Q: What does PBEsol give for CaPd2GeSi [I4mm]?
A: The lowest Γ-point phonon frequency excluding acoustic modes (imaginary reported as negative) is 104.9 cm⁻¹.

Task: estimate the PBEsol result for orthorhombic Rb₃TaSe₂Po₂ [Fmm2, #42].
Answer: lowest Γ-point phonon frequency excluding acoustic modes (imaginary reported as negative) 32.71 cm⁻¹

Task: estimate the PET-OMat-S (machine-learned potential) result for orthorhombic Ca₆Zn₅Sn [Immm, #71].
Answer: lowest Γ-point phonon frequency excluding acoustic modes (imaginary reported as negative) 44.66 cm⁻¹

Task: estimate the PBEsol result for Nb2NiAl3 [P63/mmc].
Answer: lowest Γ-point phonon frequency excluding acoustic modes (imaginary reported as negative) 134.0 cm⁻¹

Q: What does PET-MAD-S 1.6 (machine-learned potential) give for Ti3MoN2 [C2/m]?
A: The lowest Γ-point phonon frequency excluding acoustic modes (imaginary reported as negative) is 127.5 cm⁻¹.

Task: estimate the MACE-MPA-0 (machine-learned potential) result for monoclinic Ga₂Al₃O₈ [C2/m, #12].
Answer: lowest Γ-point phonon frequency excluding acoustic modes (imaginary reported as negative) 147.9 cm⁻¹

Task: estimate the EAM (force field) result for PtAg2Cu3 [R3m].
Answer: lowest Γ-point phonon frequency excluding acoustic modes (imaginary reported as negative) 35.60 cm⁻¹

Q: What does PBEsol give for monoclinic Si₃Ge₂Sn [Cm, #8]?
A: The lowest Γ-point phonon frequency excluding acoustic modes (imaginary reported as negative) is 63.27 cm⁻¹.

Task: estimate the SevenNet-l3i5 (machine-learned potential) result for rhombohedral MnFeNi₂ [R3m, #160].
Answer: lowest Γ-point phonon frequency excluding acoustic modes (imaginary reported as negative) 84.60 cm⁻¹

Task: estimate the PBEsol result for rhombohedral Au₂Ni₃Sn₂ [R3̄m, #166].
Answer: lowest Γ-point phonon frequency excluding acoustic modes (imaginary reported as negative) 65.21 cm⁻¹

Q: What does PBEsol give for tetragonal RhCo [P4/mmm, #123]?
A: The lowest Γ-point phonon frequency excluding acoustic modes (imaginary reported as negative) is 193.1 cm⁻¹.

Q: What does PBEsol give for monoclinic Ru₃Co₃Ni₂Al₄ [P2/m, #10]?
A: The lowest Γ-point phonon frequency excluding acoustic modes (imaginary reported as negative) is 86.71 cm⁻¹.

Task: estimate the PBEsol result for monoclinic RbHgBr₃ [C2/m, #12].
Answer: lowest Γ-point phonon frequency excluding acoustic modes (imaginary reported as negative) 13.50 cm⁻¹, direction-averaged optical dielectric constant 3.526 and directionally averaged long-wavelength refractive index 1.878

Q: What does SevenNet-0 (machine-learned potential) give for tetragonal VIr₃In₂ [P4/mmm, #123]?
A: The lowest Γ-point phonon frequency excluding acoustic modes (imaginary reported as negative) is 50.19 cm⁻¹.

Q: What does PET-OMat-S (machine-learned potential) give for monoclinic PtPd₃Ag₂ [P2₁/m, #11]?
A: The lowest Γ-point phonon frequency excluding acoustic modes (imaginary reported as negative) is 54.74 cm⁻¹.

Q: What does PBEsol give for rhombohedral Mn₂Fe₄Ni [R3̄m, #166]?
A: The lowest Γ-point phonon frequency excluding acoustic modes (imaginary reported as negative) is 86.11 cm⁻¹.

Q: What does EAM (force field) give for triclinic Ag₄Al₅ [P1̄, #2]?
A: The lowest Γ-point phonon frequency excluding acoustic modes (imaginary reported as negative) is 64.62 cm⁻¹.

Q: What does PBEsol give for tetragonal SrScSb [P4/nmm, #129]?
A: The lowest Γ-point phonon frequency excluding acoustic modes (imaginary reported as negative) is 73.41 cm⁻¹.

Q: What does PBEsol give for orthorhombic Pt₂PdB [Cmcm, #63]?
A: The lowest Γ-point phonon frequency excluding acoustic modes (imaginary reported as negative) is 55.87 cm⁻¹.

Task: estimate the SevenNet-l3i5 (machine-learned potential) result for monoclinic ordered In₀.₈Al₀.₂P₀.₄Sb₀.₆ [Cm, #8].
Answer: lowest Γ-point phonon frequency excluding acoustic modes (imaginary reported as negative) 36.89 cm⁻¹

Q: What does MACE-MPA-0 (machine-learned potential) give for RuNiCu [Imm2]?
A: The lowest Γ-point phonon frequency excluding acoustic modes (imaginary reported as negative) is 147.8 cm⁻¹.

Task: estimate the r2SCAN result for orthorhombic FeCoNi [Pnma, #62].
Answer: lowest Γ-point phonon frequency excluding acoustic modes (imaginary reported as negative) -134.1 cm⁻¹

Task: estimate the SevenNet-l3i5 (machine-learned potential) result for tetragonal Ti₃Zn₂Ga [P4/mmm, #123].
Answer: lowest Γ-point phonon frequency excluding acoustic modes (imaginary reported as negative) 90.30 cm⁻¹

Task: estimate the PBEsol result for monoclinic TaNb₂W₈ [C2/m, #12].
Answer: lowest Γ-point phonon frequency excluding acoustic modes (imaginary reported as negative) 106.8 cm⁻¹

Task: estimate the EAM (force field) result for tetragonal ZrPd₂Au [I4/mmm, #139].
Answer: lowest Γ-point phonon frequency excluding acoustic modes (imaginary reported as negative) 92.86 cm⁻¹

Task: estimate the PET-MAD-S 1.6 (machine-learned potential) result for tetragonal Mg₃Zn₂Sn [P4/mmm, #123].
Answer: lowest Γ-point phonon frequency excluding acoustic modes (imaginary reported as negative) 42.72 cm⁻¹

Task: estimate the PBEsol result for tetragonal Ti₄Co₅Ag [P4/mmm, #123].
Answer: lowest Γ-point phonon frequency excluding acoustic modes (imaginary reported as negative) 65.22 cm⁻¹

Task: estimate the MACE-MPA-0 (machine-learned potential) result for orthorhombic Zr₃MoRu₂Si₃ [Amm2, #38].
Answer: lowest Γ-point phonon frequency excluding acoustic modes (imaginary reported as negative) 108.7 cm⁻¹

Q: What does PET-OMat-S (machine-learned potential) give for orthorhombic Ca₃Pd₂Au [Cmmm, #65]?
A: The lowest Γ-point phonon frequency excluding acoustic modes (imaginary reported as negative) is 26.24 cm⁻¹.

Q: What does MACE-MPA-0 (machine-learned potential) give for tetragonal RhNi₄Al₅ [P4/mmm, #123]?
A: The lowest Γ-point phonon frequency excluding acoustic modes (imaginary reported as negative) is 83.10 cm⁻¹.

Q: What does PET-OMAD-S (machine-learned potential) give for tetragonal ordered Sr₀.₈Ca₀.₂S [I4/mmm, #139]?
A: The lowest Γ-point phonon frequency excluding acoustic modes (imaginary reported as negative) is 52.20 cm⁻¹.

Q: What does MACE-MPA-0 (machine-learned potential) give for rhombohedral ordered YGa₁.₅Al₁.₅ [R3̄m, #166]?
A: The lowest Γ-point phonon frequency excluding acoustic modes (imaginary reported as negative) is 45.82 cm⁻¹.